Relaxed structures from a DFT study of these cases:
- an N dangling bond (backed by three Ga) with Se in place of the N near the interface of Si3N4 on the polar faces of GaN
- an N dangling bond (backed by three Ga) near the interface of Si3N4 on the polar faces of GaN

They can include metastable forms and reference structures, such as a clean host or a free molecule. Learned potentials proposed many of the starting structures, and made any amorphous part.

A periodic cell (Ga75H20N145SeSi50, charge +3, net moment 1 μB), relaxed in r2SCAN:
291
Lattice="11.4786 0 0 -0.4415 11.4701 0 -0.2932 -0.2245 23.9293" pbc="T T T"
H 7.165 10.432 0.016
Se 8.18 7.441 0.289
N 10.149 1.236 0.434
N 0.059 6.623 0.518
N 9.192 4.371 0.672
N 1.677 0.466 0.82
N 6.967 2.004 0.777
N 3.819 2.718 0.824
N 0.753 3.569 0.825
N 6.072 4.956 0.754
N 2.111 8.884 0.822
N 10.548 9.698 0.777
N 4.281 11.107 0.779
N 5.137 8.12 0.894
N 3.035 5.774 1.022
N 7.374 10.501 1.002
Ga 8.727 2.473 1.252
Ga 10.254 7.897 1.341
Ga 9.21 10.995 1.33
Ga 0.378 1.681 1.365
Ga 5.651 3.165 1.423
Ga 10.939 4.87 1.419
Ga 4.817 6.294 1.435
Ga 1.72 7.099 1.4
Ga 0.825 10.241 1.404
Ga 6.484 0.341 1.47
Ga 3.353 0.911 1.461
Ga 2.536 3.99 1.495
Ga 7.797 5.398 1.48
Ga 3.83 9.388 1.514
Ga 6.815 8.781 1.589
N 0.338 1.75 3.333
N 8.776 2.509 3.263
N 10.952 4.838 3.331
N 1.68 7.094 3.345
N 10.092 7.856 3.273
N 9.197 10.947 3.296
N 6.505 0.216 3.409
N 3.452 0.961 3.404
N 5.631 3.268 3.372
N 2.554 4.016 3.407
N 7.849 5.55 3.367
N 4.781 6.323 3.372
N 3.877 9.382 3.421
N 0.796 10.137 3.363
N 6.962 8.637 3.455
Ga 1.663 0.464 4.008
Ga 10.074 1.245 4.002
Ga 6.996 2.009 3.982
Ga 0.776 3.511 4.014
Ga 9.201 4.264 3.991
Ga 6.074 5.029 4.037
Ga 3 5.811 4.022
Ga -0.08 6.601 4.022
Ga 8.326 7.351 3.982
Ga 2.096 8.883 4.045
Ga 10.51 9.665 3.983
Ga 7.436 10.457 4.026
Ga 3.889 2.734 4.051
Ga 5.19 8.101 4.075
Ga 4.321 11.176 4.076
N 6.992 1.994 5.938
N 9.2 4.279 5.928
N 8.327 7.35 5.921
N 10.512 9.65 5.929
N 1.672 0.461 5.966
N 10.079 1.228 5.955
N 3.885 2.748 5.986
N 0.796 3.514 5.955
N 6.096 5.04 5.96
N 3.005 5.808 5.957
N -0.081 6.587 5.953
N 5.207 8.096 5.991
N 2.111 8.876 5.976
N 7.437 10.42 5.961
N 4.325 11.164 6.007
Ga 6.543 0.213 6.612
Ga 3.428 0.967 6.638
Ga 0.364 1.733 6.635
Ga 8.75 2.495 6.595
Ga 5.659 3.247 6.606
Ga 2.56 4.023 6.619
Ga 10.964 4.792 6.597
Ga 7.872 5.563 6.56
Ga 4.769 6.304 6.619
Ga 1.693 7.09 6.609
Ga 10.082 7.882 6.597
Ga 6.992 8.627 6.576
Ga 3.877 9.376 6.625
Ga 0.79 10.155 6.631
Ga 9.202 10.916 6.616
N 8.751 2.496 8.539
N 10.982 4.79 8.541
N 7.87 5.566 8.493
N 1.708 7.084 8.543
N 10.098 7.901 8.541
N 6.987 8.623 8.513
N 6.538 0.192 8.564
N 3.435 0.964 8.585
N 0.379 1.727 8.6
N 5.657 3.237 8.55
N 2.567 4.016 8.57
N 4.777 6.286 8.556
N 3.882 9.354 8.556
N 0.807 10.146 8.594
N 9.207 10.908 8.568
Ga 9.194 4.3 9.128
Ga -0.068 6.6 9.14
Ga 8.325 7.353 9.122
Ga 5.228 8.083 9.145
Ga 10.077 1.225 9.199
Ga 6.988 1.975 9.19
Ga 3.89 2.744 9.219
Ga 0.819 3.51 9.243
Ga 6.123 5.017 9.16
Ga 3.003 5.797 9.206
Ga 2.124 8.857 9.226
Ga 7.437 10.393 9.185
Ga 4.31 11.138 9.181
Ga 1.695 0.44 9.291
Ga 10.535 9.676 9.282
N 8.341 7.37 11.035
N 10.062 1.238 11.138
N 9.192 4.334 11.05
N 6.139 4.98 11.114
N -0.064 6.63 11.059
N 5.244 8.039 11.081
N 4.275 11.085 11.116
N 6.992 1.952 11.157
N 3.897 2.743 11.182
N 0.824 3.522 11.246
N 3.004 5.789 11.164
N 2.143 8.822 11.181
N 7.43 10.386 11.15
N 1.712 0.421 11.274
N 10.55 9.734 11.312
Ga 10.951 4.864 11.649
Ga 6.479 0.143 11.705
Ga 8.772 2.558 11.697
Ga 7.873 5.619 11.714
Ga 4.801 6.247 11.7
Ga 10.087 7.893 11.728
Ga 6.999 8.583 11.7
Ga 3.929 9.275 11.748
Ga 5.674 3.209 11.759
Ga 1.668 7.046 11.811
Ga 3.487 0.943 11.868
Ga 0.343 1.703 11.859
Ga 2.606 4.028 11.878
Ga 9.127 10.992 11.861
Ga 0.92 10.092 11.999
H 3.769 1.109 13.446
H 0.203 1.542 13.401
N 6.126 -0.03 13.541
N 8.936 2.942 13.552
N 10.781 5.191 13.583
N 8.068 5.767 13.637
N 5 6.094 13.61
N 10.002 7.807 13.629
N 6.987 8.276 13.594
N 1.423 7.074 13.748
N 4.06 8.665 13.747
N 3.006 4.24 13.838
N 9.047 -0.024 13.925
N 5.606 3.117 13.882
H -0.03 4.522 13.991
N 1.558 9.771 13.955
H 6.593 3.349 14.065
Si 9.139 4.562 14.084
Si 8.405 7.41 14.149
H 4.26 9.606 14.123
Si 5.5 7.614 14.198
Si -0.22 6.818 14.261
H 0.464 2.674 14.447
Si 4.651 4.633 14.389
Si 2.392 8.31 14.484
H 9.348 10.948 14.468
Si 5.646 1.301 14.562
Si 6.987 11.141 14.608
Si 8.853 1.693 14.702
N 0.553 3.413 15.154
Si 0.9 10.576 15.24
N 7.279 1.343 15.28
Si 2.147 3.939 15.321
N 1.535 0.791 15.477
N 10.679 10.635 15.672
N 3.344 2.771 15.848
N 9.2 4.323 15.755
N 4.672 0.474 15.885
N 10.112 1.832 15.904
N 5.705 7.632 15.908
N 8.479 7.844 15.859
N 6.603 10.156 15.928
N -0.375 6.78 16.014
N 4.762 4.821 16.107
Si 3.036 1.16 16.234
Si 10.609 3.459 16.177
N 2.817 8.025 16.177
Si -0.092 0.795 16.265
H 9.043 5.12 16.357
N 1.98 5.275 16.414
Si 7.05 8.57 16.442
Si 9.817 7.575 16.895
Si 4.391 7.928 16.901
N 1.301 10.023 16.888
Si 5.29 10.861 16.908
Si 4.584 3.337 16.99
H 6.455 2.045 17.063
Si 3.484 5.396 17.212
Si 0.509 5.758 17.155
Si -0.35 10.188 17.289
N 4.26 9.58 17.518
N -0.385 4.206 17.613
Si 2.524 9.167 17.594
N 5.721 2.34 17.716
H 6.827 6.029 17.846
N 2.61 1.348 17.887
N 10.319 8.906 17.938
N -0.123 0.308 17.997
N 9.419 6.428 18.097
N 4.099 6.694 18.109
N 6.87 0.106 18.173
H 1.981 0.637 18.239
N 3.517 3.983 18.183
N 7.102 8.75 18.16
H 8.778 2.133 18.628
N 0.629 6.748 18.587
Si 7.95 5.97 18.793
Si 2.693 2.705 18.92
Si 7.396 10.349 18.871
N 9.666 2.196 19.121
Si 10.094 3.874 19.056
Si 5.929 1.254 19.155
N 2.138 8.843 19.334
Si 10.383 0.675 19.41
N 8.388 4.416 19.353
Si 10.598 6.501 19.37
N 9.001 10.659 19.512
Si 10.139 9.29 19.634
Si 6.526 8.116 19.719
Si 4.306 6.266 19.827
Si 1.638 7.261 19.93
N 5.002 -0.102 19.96
N 1.336 3.01 19.961
N 3.86 2.266 20.077
N 10.978 4.965 20.076
N 5.451 4.885 20.164
N 2.596 5.846 20.264
N 7.514 6.843 20.258
N 9.925 7.764 20.321
N 4.922 7.914 20.285
N 6.679 9.742 20.325
N 6.422 2.453 20.374
Si 7.138 4.013 20.434
N 2.163 0.307 20.49
Si 1.175 4.64 20.601
N -0.007 9.873 20.602
Si 1.735 10.053 20.575
Si 4.913 3.349 20.741
Si 3.796 0.72 20.781
Si 4.779 9.709 20.803
Si 1.147 1.578 21.044
N 11.004 0.923 21.133
H -0.368 10.687 21.117
Si 8.736 7.294 21.437
H 0.205 8.228 21.521
N 0.743 7.36 21.555
N 3.148 9.857 21.687
Si 7.229 10.172 21.905
N 8.358 0.317 22.14
N 7.373 4.29 22.177
N 0.843 4.82 22.329
N 9.609 5.974 22.308
N 8.301 8.797 22.252
N 4.5 3.629 22.395
N 5.538 10.13 22.416
N 4.093 0.931 22.459
H 7.567 0.877 22.485
Si 9.825 1.259 22.491
N 1.683 2.281 22.531
N 10.147 3.03 22.507
H 5.469 6.102 22.561
Si -0.115 6.223 22.619
Si 8.985 4.365 22.822
Si 5.782 4.704 22.922
Si 3.426 2.387 23.029
Si 0.397 3.34 23.028
Si 4.043 10.822 22.96
H 1.881 8.667 23.729
H 10.219 9.47 23.685
H 4.916 7.961 23.806

A periodic cell (Ga75H20N145SeSi50, charge +4), relaxed in r2SCAN:
291
Lattice="11.4786 0 0 -0.4415 11.4701 0 -0.2932 -0.2245 23.9293" pbc="T T T"
H 7.232 10.664 0.037
Se 8.211 7.641 0.151
N 10.157 1.253 0.462
N 0.059 6.639 0.497
N 9.191 4.412 0.66
N 6.064 4.993 0.721
N 6.968 2.035 0.772
N 3.82 2.736 0.829
N 0.75 3.59 0.827
N 2.105 8.901 0.83
N 10.567 9.747 0.77
N 4.275 11.127 0.805
N 1.68 0.499 0.873
N 3.044 5.797 0.858
N 5.132 8.145 0.892
N 7.388 10.582 1.028
Ga 8.729 2.479 1.269
Ga 10.316 7.938 1.322
Ga 0.383 1.732 1.395
Ga 5.638 3.194 1.415
Ga 10.953 4.904 1.414
Ga 4.731 6.307 1.417
Ga 1.788 7.064 1.364
Ga 0.848 10.255 1.428
Ga 9.234 11.031 1.375
Ga 6.464 0.39 1.504
Ga 3.368 0.952 1.491
Ga 2.565 4.103 1.464
Ga 7.755 5.321 1.467
Ga 3.819 9.399 1.534
Ga 6.772 8.865 1.553
N 10.099 7.887 3.243
N 8.78 2.538 3.266
N 10.958 4.867 3.323
N 7.856 5.598 3.317
N 1.68 7.126 3.336
N 9.211 10.975 3.32
N 6.506 0.248 3.428
N 3.458 0.989 3.423
N 0.344 1.777 3.351
N 5.64 3.301 3.363
N 2.56 4.04 3.398
N 4.794 6.356 3.37
N 6.975 8.67 3.409
N 3.884 9.408 3.434
N 0.806 10.169 3.376
Ga 1.67 0.493 4.028
Ga 10.082 1.278 4.02
Ga 6.996 2.045 3.994
Ga 3.887 2.775 4.048
Ga 0.797 3.545 4.011
Ga 9.216 4.299 3.982
Ga 6.066 5.07 4.028
Ga 3.005 5.84 3.997
Ga -0.062 6.63 4.01
Ga 8.335 7.393 3.959
Ga 2.102 8.893 4.048
Ga 10.522 9.69 3.991
Ga 7.442 10.483 4.027
Ga 5.201 8.118 4.065
Ga 4.322 11.197 4.092
N 6.999 2.02 5.943
N 9.203 4.308 5.915
N 3.013 5.834 5.947
N -0.077 6.612 5.945
N 8.334 7.376 5.897
N 10.522 9.672 5.932
N 1.679 0.486 5.98
N 10.085 1.256 5.964
N 3.893 2.774 5.987
N 0.803 3.54 5.955
N 6.108 5.065 5.951
N 5.22 8.124 5.983
N 2.118 8.901 5.981
N 7.444 10.442 5.958
N 4.331 11.189 6.019
Ga 6.551 0.237 6.613
Ga 3.437 0.996 6.643
Ga 0.372 1.762 6.641
Ga 8.755 2.524 6.596
Ga 5.666 3.275 6.604
Ga 2.569 4.053 6.613
Ga 10.971 4.818 6.59
Ga 7.879 5.591 6.552
Ga 4.775 6.33 6.605
Ga 1.7 7.11 6.602
Ga 10.089 7.902 6.592
Ga 6.999 8.648 6.572
Ga 3.886 9.396 6.623
Ga 0.8 10.177 6.638
Ga 9.209 10.939 6.616
N 8.758 2.518 8.54
N 5.665 3.257 8.55
N 10.989 4.809 8.538
N 7.88 5.588 8.486
N 4.787 6.308 8.547
N 1.714 7.104 8.539
N 10.104 7.921 8.538
N 6.998 8.641 8.509
N 6.547 0.211 8.566
N 3.444 0.988 8.594
N 0.389 1.748 8.607
N 2.576 4.038 8.568
N 3.892 9.373 8.557
N 0.816 10.169 8.604
N 9.216 10.928 8.567
Ga 9.202 4.32 9.123
Ga -0.06 6.619 9.134
Ga 8.334 7.372 9.119
Ga 5.238 8.1 9.14
Ga 10.085 1.245 9.197
Ga 6.994 1.995 9.187
Ga 3.897 2.771 9.22
Ga 0.83 3.533 9.243
Ga 6.131 5.038 9.15
Ga 3.013 5.819 9.198
Ga 2.133 8.874 9.221
Ga 7.447 10.41 9.179
Ga 4.319 11.157 9.175
Ga 1.706 0.463 9.295
Ga 10.542 9.694 9.278
N 9.2 4.347 11.049
N 8.35 7.386 11.036
N 10.072 1.251 11.137
N 6.151 4.995 11.105
N -0.058 6.644 11.056
N 5.254 8.053 11.081
N 7.442 10.394 11.145
N 4.283 11.1 11.116
N 6.998 1.962 11.157
N 3.905 2.767 11.189
N 0.834 3.538 11.248
N 3.016 5.809 11.156
N 2.151 8.837 11.181
N 1.732 0.442 11.293
N 10.559 9.749 11.317
Ga 10.96 4.876 11.641
Ga 6.493 0.15 11.694
Ga 8.778 2.569 11.69
Ga 7.88 5.631 11.7
Ga 4.811 6.258 11.694
Ga 10.095 7.907 11.722
Ga 7.007 8.597 11.7
Ga 3.938 9.286 11.74
Ga 5.687 3.227 11.762
Ga 1.677 7.057 11.798
Ga 3.512 0.97 11.851
Ga 0.351 1.723 11.86
Ga 2.61 4.058 11.902
Ga 9.134 11.006 11.856
Ga 0.928 10.108 11.99
H 0.199 1.535 13.401
N 6.123 -0.066 13.528
H 3.913 1.151 13.466
N 8.932 2.943 13.55
N 10.787 5.191 13.58
N 8.082 5.78 13.631
N 5.034 6.086 13.607
N 10.001 7.801 13.63
N 6.989 8.288 13.601
N 1.418 7.09 13.74
N 4.064 8.658 13.75
N 2.994 4.272 13.827
N 9.035 -0.026 13.926
N 5.605 3.12 13.867
H -0.023 4.519 13.983
N 1.562 9.769 13.959
H 6.585 3.34 14.084
Si 9.147 4.56 14.079
H 4.266 9.599 14.126
Si 8.401 7.423 14.155
Si 5.507 7.612 14.198
Si -0.216 6.811 14.262
H 0.463 2.657 14.432
Si 4.629 4.62 14.371
Si 5.574 1.277 14.511
Si 2.398 8.308 14.474
H 9.338 10.946 14.464
Si 6.974 11.133 14.609
Si 8.832 1.689 14.693
N 0.558 3.392 15.143
N 7.242 1.333 15.247
Si 0.886 10.554 15.248
Si 2.163 3.914 15.29
N 1.521 0.766 15.486
N 9.208 4.321 15.748
N 10.664 10.611 15.678
N 4.658 0.43 15.885
N 10.095 1.818 15.899
N 3.346 2.731 15.85
N 5.707 7.621 15.913
N 8.478 7.845 15.867
N 6.597 10.15 15.938
N -0.371 6.77 16.014
N 4.752 4.792 16.101
Si 3.025 1.133 16.239
Si 10.613 3.44 16.16
N 2.819 8.008 16.176
Si -0.113 0.776 16.263
H 9.067 5.12 16.35
N 1.98 5.249 16.414
Si 7.045 8.564 16.456
Si 9.819 7.561 16.895
Si 4.39 7.893 16.908
N 1.286 9.991 16.892
Si 5.287 10.846 16.917
Si 4.572 3.302 16.977
H 6.44 1.997 17.067
Si 3.482 5.357 17.215
Si 0.507 5.734 17.152
Si -0.364 10.17 17.295
N 4.241 9.555 17.512
N 11.093 4.181 17.603
Si 2.509 9.143 17.608
N 5.694 2.28 17.71
H 6.832 5.98 17.77
N 2.589 1.303 17.892
N 10.311 8.886 17.948
N -0.129 0.29 17.999
N 9.417 6.41 18.092
N 4.095 6.663 18.111
N 6.844 0.061 18.218
H 1.908 0.628 18.218
N 3.519 3.95 18.191
N 7.073 8.734 18.178
N 0.617 6.735 18.587
H 8.757 2.105 18.675
Si 7.938 5.918 18.735
Si 2.707 2.663 18.919
Si 7.387 10.318 18.925
Si 10.085 3.848 19.036
N 9.666 2.172 19.127
Si 5.883 1.22 19.179
N 8.377 4.376 19.319
N 2.135 8.819 19.345
Si 10.38 0.654 19.414
Si 10.587 6.484 19.372
N 8.999 10.645 19.52
Si 10.12 9.27 19.637
Si 6.511 8.066 19.721
Si 4.291 6.217 19.827
Si 1.629 7.231 19.93
N 3.927 2.177 20.02
N 1.373 2.976 19.983
N 4.558 11.279 20.001
N 10.971 4.938 20.056
N 5.443 4.839 20.15
N 7.483 6.761 20.209
N 2.583 5.814 20.256
N 9.874 7.749 20.333
N 4.908 7.874 20.299
N 6.44 2.415 20.375
Si 7.136 3.984 20.418
N 6.756 9.642 20.4
N 2.154 0.274 20.503
Si 1.168 4.609 20.597
N -0.026 9.841 20.613
Si 1.714 10.02 20.592
Si 4.922 3.299 20.735
Si 3.792 0.662 20.793
Si 4.729 9.634 20.851
N 10.999 0.89 21.146
Si 1.143 1.548 21.061
H -0.381 10.672 21.108
Si 8.7 7.152 21.39
N 0.718 7.326 21.529
H 0.187 8.198 21.506
N 3.109 9.816 21.725
Si 7.169 10.037 22.008
N 8.385 0.159 22.228
N 7.36 4.281 22.158
N 0.808 4.783 22.306
N 9.595 5.92 22.293
N 4.491 3.599 22.373
N 4.075 0.909 22.467
Si 9.828 1.21 22.519
N 10.119 2.987 22.512
H 5.457 6.102 22.513
N 8.065 8.446 22.461
N 5.489 10.062 22.456
H 7.604 0.718 22.608
N 1.669 2.248 22.551
Si -0.114 6.197 22.616
Si 8.969 4.324 22.81
Si 5.756 4.706 22.889
Si 3.418 2.377 23.042
Si 0.384 3.32 23.037
Si 4.009 10.804 22.992
H 1.891 8.693 23.739
H 10.298 9.556 23.68
H 4.869 7.984 23.802

A periodic cell (Ga75H20N145SeSi50), relaxed in r2SCAN:
291
Lattice="11.4786 0 0 -0.4415 11.4701 0 -0.2932 -0.2245 23.9293" pbc="T T T"
H 7.203 10.344 0.019
N 10.152 1.222 0.435
Se 8.173 7.359 0.359
N 0.069 6.608 0.535
N 9.191 4.353 0.691
N 1.675 0.447 0.84
N 6.971 1.985 0.808
N 3.818 2.705 0.838
N 0.76 3.562 0.833
N 6.075 4.93 0.787
N 2.113 8.864 0.837
N 10.542 9.671 0.783
N 4.285 11.096 0.783
N 3.053 5.765 0.876
N 5.143 8.101 0.925
N 7.378 10.461 1.01
Ga 8.734 2.468 1.243
Ga 10.251 7.863 1.343
Ga 9.209 10.972 1.32
Ga 0.386 1.682 1.357
Ga 5.647 3.152 1.429
Ga 10.945 4.862 1.419
Ga 4.739 6.255 1.433
Ga 1.794 7.023 1.372
Ga 0.823 10.21 1.392
Ga 6.495 0.307 1.457
Ga 3.356 0.906 1.456
Ga 2.571 4.078 1.469
Ga 7.793 5.394 1.523
Ga 3.835 9.368 1.512
Ga 6.828 8.731 1.606
N 0.339 1.74 3.339
N 8.782 2.494 3.274
N 10.955 4.826 3.342
N 10.094 7.843 3.292
N 9.2 10.935 3.302
N 6.511 0.199 3.412
N 3.456 0.946 3.41
N 5.632 3.253 3.389
N 2.557 3.998 3.414
N 7.855 5.517 3.42
N 4.8 6.314 3.403
N 1.679 7.089 3.358
N 3.88 9.371 3.43
N 0.795 10.125 3.366
N 6.967 8.625 3.485
Ga 1.664 0.451 3.995
Ga 10.078 1.233 3.998
Ga 6.998 1.996 3.972
Ga 3.881 2.728 4.043
Ga 0.791 3.504 4.004
Ga 9.21 4.247 4.003
Ga 6.072 5.018 4.05
Ga 3.007 5.801 3.993
Ga -0.065 6.593 4.019
Ga 8.328 7.33 3.985
Ga 2.095 8.862 4.035
Ga 10.511 9.648 3.978
Ga 7.44 10.441 4.025
Ga 5.192 8.081 4.078
Ga 4.324 11.161 4.071
N 6.996 1.985 5.942
N 9.207 4.267 5.948
N 8.329 7.342 5.937
N 10.513 9.643 5.936
N 1.674 0.454 5.967
N 10.082 1.219 5.962
N 3.888 2.739 5.991
N 0.798 3.506 5.959
N 6.098 5.028 5.982
N 3.007 5.802 5.956
N -0.08 6.579 5.964
N 5.209 8.093 6.005
N 2.113 8.873 5.98
N 7.441 10.415 5.97
N 4.329 11.159 6.012
Ga 6.546 0.208 6.612
Ga 3.431 0.962 6.634
Ga 0.368 1.729 6.632
Ga 8.752 2.486 6.598
Ga 5.66 3.237 6.606
Ga 2.564 4.02 6.61
Ga 10.971 4.784 6.6
Ga 7.874 5.552 6.563
Ga 4.768 6.297 6.614
Ga 1.698 7.082 6.601
Ga 10.086 7.873 6.599
Ga 6.993 8.62 6.577
Ga 3.878 9.371 6.624
Ga 0.793 10.149 6.628
Ga 9.205 10.908 6.618
N 8.752 2.493 8.547
N 10.987 4.787 8.549
N 7.874 5.564 8.5
N 1.709 7.086 8.54
N 10.1 7.901 8.548
N 6.99 8.623 8.52
N 6.539 0.191 8.57
N 3.436 0.963 8.586
N 0.381 1.725 8.603
N 5.659 3.233 8.554
N 2.569 4.016 8.566
N 4.78 6.286 8.556
N 3.883 9.355 8.56
N 0.807 10.146 8.597
N 9.208 10.906 8.575
Ga 9.198 4.299 9.132
Ga -0.062 6.599 9.142
Ga 8.328 7.351 9.125
Ga 5.228 8.081 9.146
Ga 10.08 1.224 9.203
Ga 6.987 1.976 9.198
Ga 3.889 2.747 9.226
Ga 6.123 5.015 9.162
Ga 3.005 5.798 9.207
Ga 2.126 8.856 9.229
Ga 7.437 10.393 9.192
Ga 4.31 11.139 9.186
Ga 1.698 0.439 9.292
Ga 0.827 3.511 9.251
Ga 10.538 9.676 9.289
N 8.343 7.373 11.038
N 10.061 1.24 11.141
N 9.195 4.339 11.054
N 6.14 4.982 11.112
N 3.003 5.799 11.149
N -0.061 6.633 11.06
N 5.245 8.045 11.08
N 4.274 11.091 11.12
N 6.992 1.958 11.162
N 3.894 2.753 11.177
N 0.826 3.524 11.246
N 2.144 8.83 11.183
N 7.428 10.391 11.159
N 1.714 0.424 11.272
N 10.552 9.739 11.319
Ga 6.475 0.152 11.719
Ga 8.772 2.563 11.702
Ga 10.959 4.865 11.656
Ga 7.869 5.62 11.721
Ga 4.796 6.25 11.708
Ga 10.091 7.894 11.735
Ga 6.999 8.584 11.707
Ga 5.666 3.214 11.779
Ga 1.674 7.048 11.82
Ga 3.931 9.28 11.756
Ga 3.486 0.96 11.873
Ga 0.348 1.708 11.86
Ga 2.604 4.049 11.928
Ga 9.126 10.996 11.874
Ga 0.928 10.099 12.016
H 3.756 1.111 13.449
H 0.203 1.513 13.396
N 6.111 -0.011 13.55
N 8.951 2.947 13.552
N 10.797 5.197 13.587
N 8.086 5.772 13.636
N 5.02 6.099 13.601
N 10.003 7.816 13.63
N 6.992 8.279 13.595
N 1.409 7.119 13.741
N 4.066 8.675 13.745
N 2.964 4.269 13.797
N 9.036 -0.016 13.932
N 5.589 3.127 13.865
H -0.009 4.532 14.003
N 1.574 9.805 13.958
H 6.563 3.376 14.082
Si 9.155 4.569 14.085
H 4.269 9.613 14.128
Si 8.408 7.415 14.152
Si 5.504 7.605 14.197
Si -0.212 6.832 14.266
H 0.458 2.654 14.446
Si 4.568 4.644 14.355
Si 2.391 8.327 14.484
H 9.335 10.958 14.482
Si 5.613 1.322 14.579
Si 6.97 11.163 14.618
Si 8.847 1.707 14.71
N 0.563 3.394 15.146
N 7.269 1.364 15.278
Si 2.188 3.896 15.263
Si 0.905 10.59 15.251
N 1.534 0.798 15.498
N 10.681 10.639 15.675
N 3.381 2.729 15.844
N 9.212 4.321 15.751
N 4.669 0.45 15.9
N 10.11 1.829 15.903
N 5.705 7.64 15.907
N 8.48 7.85 15.858
N 6.602 10.164 15.927
N -0.375 6.782 16.013
N 4.726 4.825 16.084
Si 10.625 3.453 16.169
N 2.816 8.033 16.17
Si -0.088 0.799 16.277
Si 3.034 1.167 16.273
H 9.054 5.108 16.367
N 1.972 5.246 16.388
Si 7.051 8.578 16.444
Si 9.819 7.578 16.901
Si 4.388 7.92 16.902
N 1.299 10.02 16.893
Si 5.283 10.857 16.917
Si 4.554 3.333 16.975
H 6.442 2.057 17.065
Si 0.522 5.744 17.143
Si 3.464 5.385 17.201
Si -0.354 10.192 17.298
N 4.259 9.57 17.527
N 11.092 4.201 17.606
Si 2.522 9.161 17.601
N 5.712 2.358 17.717
N 2.61 1.336 17.921
H 6.826 6.054 17.885
N 10.314 8.911 17.939
N -0.124 0.314 17.998
N 9.417 6.42 18.087
N 4.081 6.689 18.101
N 6.86 0.118 18.164
N 3.512 3.991 18.193
N 7.103 8.76 18.154
H 2.057 0.599 18.332
N 0.64 6.738 18.574
H 8.746 2.14 18.662
Si 7.955 5.998 18.828
Si 2.694 2.714 18.928
Si 7.384 10.36 18.867
Si 10.085 3.879 19.05
N 9.658 2.202 19.109
Si 5.92 1.272 19.15
N 2.127 8.843 19.336
Si 10.374 0.68 19.408
N 8.383 4.43 19.364
Si 10.606 6.491 19.356
N 8.991 10.672 19.479
Si 6.527 8.13 19.728
Si 10.123 9.29 19.652
Si 4.303 6.271 19.825
Si 1.633 7.258 19.937
N 4.992 -0.074 19.952
N 1.328 3.01 19.962
N 3.846 2.284 20.103
N 10.974 4.96 20.061
N 5.451 4.897 20.172
N 2.593 5.848 20.268
N 7.537 6.886 20.278
N 9.963 7.747 20.299
N 4.918 7.917 20.273
N 6.643 9.768 20.307
N 6.421 2.468 20.372
N 2.161 0.31 20.508
Si 7.134 4.032 20.452
Si 1.163 4.638 20.605
N -0.011 9.886 20.597
Si 1.735 10.054 20.585
Si 3.793 0.731 20.796
Si 4.913 3.361 20.753
Si 4.806 9.735 20.805
Si 1.144 1.585 21.049
N 10.999 0.935 21.127
H -0.372 10.69 21.124
Si 8.762 7.414 21.465
H 0.198 8.22 21.522
N 0.751 7.363 21.565
N 3.161 9.867 21.68
Si 7.311 10.159 21.878
N 8.355 0.358 22.101
N 7.372 4.295 22.192
N 8.407 8.919 22.174
N 0.821 4.813 22.316
N 9.615 6.001 22.314
H 7.544 0.918 22.386
N 4.517 3.621 22.409
N 5.564 10.151 22.407
N 4.092 0.931 22.473
Si 9.812 1.274 22.483
N 1.683 2.282 22.537
N 10.142 3.039 22.515
H 5.469 6.094 22.59
Si -0.117 6.22 22.631
Si 8.987 4.396 22.834
Si 3.43 2.393 23.044
Si 0.398 3.346 23.037
Si 5.781 4.702 22.96
Si 4.07 10.82 22.958
H 1.891 8.639 23.745
H 10.156 9.425 23.69
H 4.922 7.928 23.837
